Computed values

With DFT (PBEsol), we obtain for ordered Mg0.75Zn0.25O [P4/mmm] a lowest optical phonon at the zone centre (negative if imaginary) of 146.2 cm⁻¹, a mean lattice thermal conductivity at 300 K of 19.49 W/(m K), a lattice thermal conductivity across the c axis at 300 K of 21.77 W/(m K), a lattice thermal conductivity along the c axis at 300 K of 14.92 W/(m K) and a mean lattice thermal conductivity at 300 K with a single isotope of each element of 20.16 W/(m K).
With HSE06 hybrid DFT, we obtain for Pt5 Rh1 [Cmmm] (+1.5% biaxial strain in the (010) plane) a lowest optical phonon at the zone centre (negative if imaginary) of 103.0 cm⁻¹.
With HSE06 hybrid DFT, we obtain for Co1 Sn2 [Fm-3m] (+1% biaxial strain in the (001) plane, other dimensions held) a lowest optical phonon at the zone centre (negative if imaginary) of 137.1 cm⁻¹.
Calculations on Ni3 Sn1 [P6_3/mmc] (+2.4% uniaxial strain along [1-100], other dimensions held) with HSE06 hybrid DFT yield a lowest optical phonon at the zone centre (negative if imaginary) of 94.45 cm⁻¹.
Calculations on Ba4SrAu2S7O [Cm] (+3% biaxial strain in the (100) plane) with r2SCAN meta-GGA yield a lowest optical phonon at the zone centre (negative if imaginary) of 44.54 cm⁻¹.
With r2SCAN+D4, we obtain for Cl1 O2 Rb1 [Cmcm] a lowest optical phonon at the zone centre (negative if imaginary) of 26.53 cm⁻¹, a mean electronic relative permittivity of 2.485 and a long-wavelength refractive index (mean over directions) of 1.576.
Calculations on Nb2 Pd1 [I4/mcm] (-1.6% biaxial strain in the (001) plane) with DFT (PBEsol) yield a lowest optical phonon at the zone centre (negative if imaginary) of 87.55 cm⁻¹.
Calculations on AuBiOS [Cmme] with r2SCAN meta-GGA yield a lowest optical phonon at the zone centre (negative if imaginary) of -25.96 cm⁻¹.
With PET-MAD-S 1.6 (machine-learned potential), we obtain for C2 Si1 V3 [P6_3/mmc] a lowest optical phonon at the zone centre (negative if imaginary) of 84.13 cm⁻¹.
Calculations on Hf1 Ni1 S4 Zr1 [Cm] (+1% biaxial strain in the (001) plane) with DFT (PBEsol) yield a lowest optical phonon at the zone centre (negative if imaginary) of 99.23 cm⁻¹.
With DFT (PBEsol), we obtain for Bi1 Ga1 Ge2 [I-42d] (remark: metallic, and in good metals electrons carry most of the heat; the lattice part leaves out scattering by electrons, so may be too high) a lowest optical phonon at the zone centre (negative if imaginary) of 42.31 cm⁻¹, a mean lattice thermal conductivity at 300 K of 9.489 W/(m K), a lattice thermal conductivity across the c axis at 300 K of 9.638 W/(m K), a lattice thermal conductivity along the c axis at 300 K of 9.191 W/(m K) and a mean lattice thermal conductivity at 300 K with a single isotope of each element of 9.612 W/(m K).
Calculations on NaBiHf2O6 [R3] with DFT (PBEsol) yield a lowest optical phonon at the zone centre (negative if imaginary) of 105.0 cm⁻¹, a mean electronic relative permittivity of 5.087, a long-wavelength refractive index (mean over directions) of 2.255 and a birefringence (extraordinary less ordinary index) of -0.086.
Calculations on Al2 Cu2 S1 Se1 Te2 [C2] (+1.5% uniaxial strain along [010]) with r2SCAN meta-GGA yield a lowest optical phonon at the zone centre (negative if imaginary) of 60.06 cm⁻¹.
Calculations on Ca2 Cu1 Ir1 N2 [Pmmm] with DFT (PBEsol) yield a lowest optical phonon at the zone centre (negative if imaginary) of 74.74 cm⁻¹.
When unstrained Zn2SiO4 (willemite, R-3) is measured, the refractive index is 1.691 (at 589 nm). With DFT (PBEsol), we obtain for Zn2SiO4-III [Pnma] (-1% biaxial strain in the (010) plane) a lowest optical phonon at the zone centre (negative if imaginary) of 65.38 cm⁻¹, a mean electronic relative permittivity of 3.255 and a long-wavelength refractive index (mean over directions) of 1.804.
Calculations on Al1 As3 Ga4 P2 [R3m] (+3% biaxial strain in the (0001) plane) with r2SCAN meta-GGA yield a lowest optical phonon at the zone centre (negative if imaginary) of 49.14 cm⁻¹.
Calculations on Ag1 Mo4 Pt3 [Cmm2] with PET-OMat-S (machine-learned potential) yield a lowest optical phonon at the zone centre (negative if imaginary) of 84.51 cm⁻¹.
Calculations on As1 Ga1 In3 P1 Sb2 [Cm] (-1% biaxial strain in the (001) plane) with DFT (PBEsol) yield a lowest optical phonon at the zone centre (negative if imaginary) of 32.86 cm⁻¹.
With DFT (PBEsol), we obtain for As1 Cu3 Se2 Te2 [C2] a lowest optical phonon at the zone centre (negative if imaginary) of 56.60 cm⁻¹.
With DFT (PBEsol), we obtain for Cu2SnO3 [Imm2] a lowest optical phonon at the zone centre (negative if imaginary) of -63.70 cm⁻¹.
With PET-OMat-S+D3(BJ) (machine-learned potential), we obtain for Ag1 In1 Se4 Zn2 [I-42m] (-4.5% biaxial strain in the (001) plane) a lowest optical phonon at the zone centre (negative if imaginary) of 33.60 cm⁻¹.
Calculations on Ba2 Ca1 Nb1 O6 [C2/m] (-1.5% uniaxial strain along [100]) with r2SCAN meta-GGA yield a lowest optical phonon at the zone centre (negative if imaginary) of 31.95 cm⁻¹.
Calculations on B1 Mg2 N3 Zn1 [P6_3/mmc] with GAM yield a lowest optical phonon at the zone centre (negative if imaginary) of 103.9 cm⁻¹.
Calculations on Ag1 Cl1 S1 Sr1 [P4/nmm] with r2SCAN meta-GGA yield a lowest optical phonon at the zone centre (negative if imaginary) of 40.97 cm⁻¹, a mean electronic relative permittivity of 5.078 and a long-wavelength refractive index (mean over directions) of 2.253.
Calculations on S1 Se1 Si1 [Ima2] (+1% biaxial strain in the (010) plane) with r2SCAN+D3(BJ) yield a lowest optical phonon at the zone centre (negative if imaginary) of 62.54 cm⁻¹.
With r2SCAN meta-GGA, we obtain for In2 Pb1 Rb2 Sn1 [P4mm] (+5.4% shear strain between [001] and [110]) a lowest optical phonon at the zone centre (negative if imaginary) of 30.67 cm⁻¹.
With HSE06 hybrid DFT, we obtain for CaSn2Se3 [Immm] (+1.5% shear strain between [001] and [010]) (remark: doubtful: the cell may not be fully relaxed) a lowest optical phonon at the zone centre (negative if imaginary) of -36.18 cm⁻¹.
Calculations on ZrCuSn [P63mc] with PET-OMAD-S (machine-learned potential) yield a lowest optical phonon at the zone centre (negative if imaginary) of 99.80 cm⁻¹.
Calculations on S6 Sn2 Ti1 [C2/m] with vdW-DF2 yield a lowest optical phonon at the zone centre (negative if imaginary) of -153.1 cm⁻¹.
With DFT (PBEsol), we obtain for N2 Se1 Th2 [P-3m1] (-1% uniaxial strain along [1-100]) a lowest optical phonon at the zone centre (negative if imaginary) of 99.64 cm⁻¹, a mean electronic relative permittivity of 8.361 and a long-wavelength refractive index (mean over directions) of 2.892.
Calculations on stannite Cu2HgGeTe4 [I-42m] with DFT (PBEsol) yield a lowest optical phonon at the zone centre (negative if imaginary) of 35.95 cm⁻¹.
With DFT (PBEsol), we obtain for MgZrZn2 [Amm2] a lowest optical phonon at the zone centre (negative if imaginary) of 98.90 cm⁻¹, an electron-phonon coupling constant λ of 0.630 and an electrons' mean free path at 300 K of 3.682 nm.